First-principles data

Task: estimate the GGA-PBE result for GdS2 in #14.
Answer: formation energy from the elements -1.76 eV atom⁻¹

Q: What does r2SCAN meta-GGA give for CePd4Sb12 in Im-3?
A: The average volume per atom is 25.7 A^3/atom.